Computed values

Calculations on zirconium triselenide [#11] (under biaxial strain of +3% in the (001) plane) with vdW-DF-C09 yield an E(ε) − E(0) of 14.70 meV atom⁻¹ and an average in-plane stress (tensile positive) of 3.333 GPa.
With DFT-PBEsol, we obtain for MnBiO₄ (manganese bismuth oxide) [#141] (90° magnetic spiral) a net spin moment of 0.00 μ_B/atom.
Calculations on Mo₂Fe₃Co intermetallic [#194] with DFT-PBEsol yield a ρ_calc of 9.877 g/cm^3, a mean NN distance of 2.418 Å, a cell parameter a of 4.604 Å, a c-axis lattice parameter of 7.665 Å and an average distance from the Mo site to its 16 nearest neighbors of 2.745 Å.
Calculations on Ti₄ZrC₄ (titanium zirconium carbide) [#87] with DFT-PBEsol yield an electronic density of states near the Fermi level (within about 0.2 eV) of 0.302 states/eV per atom.
Calculations on SrCuPb intermetallic [#194] with DFT-HSE06 (remark: doubtful: it relaxed to a cell whose proportions differ from the given one's by over 8%) yield a formation enthalpy of -0.32 eV/atom.
Calculations on MnP-type WP [Pnma] (+5.4% shear strain between [001] and [100]) with DFT-PBEsol yield a theoretical energy band gap of 0.00 eV. In the lab, unstrained WP (B31, Pnma) shows a band gap of 0 eV (a metal, no gap).
With MACE-MPA-0 (machine-learned potential), we obtain for MgCdPt₄Ga₂ intermetallic [#65] a formation enthalpy of -0.58 eV/atom.
Calculations on TaSi₇C₃Ge₅ [#160] with DFT-HSE06 yield a theoretical energy band gap of 0.00 eV.
With DFT-r2SCAN, we obtain for SrZn₇O₈ (strontium zinc oxide) [#156] a direction-averaged hole mass m_h (harmonic mean) of 0.768 m_0.
Calculations on fcc Ar [Fm-3m] (at 3 GPa) with vdW-DF3-opt2 yield a theoretical energy band gap of 8.93 eV. In experiments on Ar (solid, Fm-3m) at ambient pressure, the band gap is 14.16 eV.
With r2SCAN+SOC, we obtain for TaMn2Ga [P4/mmm] an electronic density of states near the Fermi level (within about 0.2 eV) of 0.739 states/eV per atom, a largest local spin magnetic moment μ_spin of 2.270 μ_B and a maximum absolute site-resolved orbital moment m_orb of 0.038 μ_B.
With rMGGAC, we obtain for Co₂Au₂InSb (cobalt gold indium antimonide) [#187] an electronic density of states near the Fermi level (within about 0.2 eV) of 0.798 states/eV per atom, an electron spin polarization in an energy window around E_F of -71.35 % and a largest local spin magnetic moment μ_spin of 1.068 μ_B.